{"compound": "thortveitite-type magnesium pyroarsenate", "space_group": "C2/m", "system": "biaxially strained by -2% in the (001) plane", "method": "PBE", "energy relative to the unstrained cell [meV/atom]": 4.776, "mean in-plane stress, positive in tension [GPa]": -2.921}
{"compound": "Cd₂PI", "space_group": "R3m", "system": "biaxially strained by -0.5% in the (0001) plane", "method": "PBE+D3(BJ)", "energy relative to the unstrained cell [meV/atom]": 0.628, "mean in-plane stress, positive in tension [GPa]": -0.490}
{"compound": "Rb₈SnGeS₈", "space_group": "F-43m", "system": "uniaxial [001] strain of +1%", "method": "PBEsol", "energy relative to the unstrained cell [meV/atom]": 0.214, "uniaxial stress, positive in tension [GPa]": 0.240}
{"compound": "Sr2TiRuO6", "space_group": "I4/m", "system": "+1.6% biaxial strain in the (001) plane", "method": "PBEsol", "energy relative to the unstrained cell [meV/atom]": 6.803}
{"compound": "hcp Ru", "space_group": "P63/mmc", "system": "+2.25% biaxial strain in the (0001) plane, other dimensions held", "method": "PET-MAD-S 1.6 (machine-learned potential)", "energy relative to the unstrained cell [meV/atom]": 24.98, "mean in-plane stress, positive in tension [GPa]": 12.59}
{"compound": "Co2PdNi3", "space_group": "P3m1", "system": "-4.5% biaxial strain in the (0001) plane, other dimensions held", "method": "PET-OMat-S (machine-learned potential)", "energy relative to the unstrained cell [meV/atom]": 77.15, "mean in-plane stress, positive in tension [GPa]": -26.86}
{"compound": "zinc-blende gallium arsenide", "space_group": "F-43m", "system": "biaxially strained by -2.4% in the (001) plane", "method": "PET-OMat-S (machine-learned potential)", "energy relative to the unstrained cell [meV/atom]": 9.360, "mean in-plane stress, positive in tension [GPa]": -2.671}
{"compound": "SnSiGe₂", "space_group": "P-4m2", "system": "uniaxial [100] strain of -2%", "method": "GFN1-xTB (tight binding)", "energy relative to the unstrained cell [meV/atom]": 2.351, "uniaxial stress, positive in tension [GPa]": -1.416}
{"compound": "Zn₅SeTe₄", "space_group": "Imm2", "system": "biaxially strained by +2.25% in the (001) plane", "method": "PBEsol", "energy relative to the unstrained cell [meV/atom]": 5.065, "mean in-plane stress, positive in tension [GPa]": 1.442}
{"compound": "HfZrS₄", "system": "2D form, ε = +2.4% along the shortest lattice translation, zero transverse strain", "method": "MACE-MPA-0 (machine-learned potential)", "energy relative to the unstrained cell [meV/atom]": 4.995, "uniaxial stress, positive in tension [N/m]": 1.653}
{"compound": "Al₂AsSb", "space_group": "R3m", "system": "biaxially strained by +1.6% in the (0001) plane", "method": "r2SCAN", "remark": "doubtful: it includes the strain energy of another functional's geometry", "energy relative to the unstrained cell [meV/atom]": 11.87}
{"compound": "In₂AlAs₃", "space_group": "P3m1", "system": "uniaxial [11-20] strain of -1.2%", "method": "MACE-MPA-0 (machine-learned potential)", "energy relative to the unstrained cell [meV/atom]": 0.792, "uniaxial stress, positive in tension [GPa]": -0.776}
{"compound": "antimony telluride", "system": "2D form, uniaxially strained by -0.8% along a shortest lattice vector", "method": "PBE", "energy relative to the unstrained cell [meV/atom]": 0.379, "uniaxial stress, positive in tension [N/m]": -0.454}
{"compound": "CdAuP₃", "space_group": "C2/m", "system": "biaxially strained by -3% in the (010) plane", "method": "PBE+D3(BJ)", "remark": "doubtful: it includes the strain energy of another functional's geometry", "energy relative to the unstrained cell [meV/atom]": 15.52}
{"compound": "WMo₆C₇", "space_group": "Cm", "system": "biaxially strained by -2% in the (100) plane", "method": "PBE", "remark": "doubtful", "energy relative to the unstrained cell [meV/atom]": 21.00}
{"compound": "WMoS2Se2", "system": "sheet, +3.2% biaxial strain in its plane", "method": "PBE", "energy relative to the unstrained cell [meV/atom]": 27.84, "mean in-plane stress, positive in tension [N/m]": 4.285}